DFT results

hcp Re in P63/mmc, +0.75% biaxial strain in the (0001) plane; PBEsol (remark: without LO-TO splitting); maximum zone-center phonon frequency (no LO-TO splitting): 111 cm^-1
rocksalt TiN in Fm-3m; PBE (remark: without LO-TO splitting); maximum zone-center phonon frequency (no LO-TO splitting): 506 cm^-1
Sn3HfO8 in C2/m, same cell size and shape as HfTi3O8; PBE (remark: without LO-TO splitting); maximum zone-center phonon frequency (no LO-TO splitting): 834 cm^-1
NiPtSi4 in R-3m; PET-OMat-S (machine-learned potential) (remark: without LO-TO splitting); maximum zone-center phonon frequency (no LO-TO splitting): 361 cm^-1
grattarolaite (Fe3PO7), biaxially strained by -2.25% in the (0001) plane, cell otherwise fixed; PBEsol (remark: not the ground state; without LO-TO splitting); maximum zone-center phonon frequency (no LO-TO splitting): 1049 cm^-1
Na3AgO in Pm-3m, -2.4% biaxial strain in the (001) plane; LDA (remark: without LO-TO splitting); maximum zone-center phonon frequency (no LO-TO splitting): 441 cm^-1
NiRuSi2 in P21, biaxially strained by +1.6% in the (100) plane, cell otherwise fixed; PET-OMat-S (machine-learned potential) (remark: without LO-TO splitting); maximum zone-center phonon frequency (no LO-TO splitting): 413 cm^-1
Sn2RbKO3 in R-3m; LDA (remark: without LO-TO splitting); maximum zone-center phonon frequency (no LO-TO splitting): 719 cm^-1
ordered GeS1.5Se0.5 in P3m1; PBE+D3(BJ) (remark: without LO-TO splitting); maximum zone-center phonon frequency (no LO-TO splitting): 392 cm^-1
alpha-Ti, -0.8% isotropic strain within the (0001) plane; GFN1-xTB (tight binding) (remark: without LO-TO splitting); maximum zone-center phonon frequency (no LO-TO splitting): 305 cm^-1
HgSTe4 in Pmmn; MACE-MPA-0 (machine-learned potential) (remark: without LO-TO splitting); maximum zone-center phonon frequency (no LO-TO splitting): 205 cm^-1
ordered Ge0.5Si0.5O2 in I-4, same cell size and shape as SnSiO4; PBEsol (remark: without LO-TO splitting); maximum zone-center phonon frequency (no LO-TO splitting): 1026 cm^-1